Compound & Space group & Case & Method & Remark & Quadrupole coupling eQVzz/h of ⁷⁵As [MHz] & Field-gradient asymmetry η & Net spin on the atom (in its Voronoi cell) [electrons] & Net s spin on the atom (in its PAW sphere) [electrons] & Net p spin on the atom (in its PAW sphere) [electrons] \\
\hline
zinc-blende GaAs & F-43m & Ga on As's site next to N on As's site, charge 0, spin 1, about Cs symmetry, nucleus: As with 4 Ga at 2.45 to 2.47 Å, 4.02 Å from the atom with the most spin, mean of 2 alike, the lower in isotropic coupling's size of 2 such & HSE & the ground state is unsure & 8.34 & 0.77 & 0.041 & 0.003 & 0.022 \\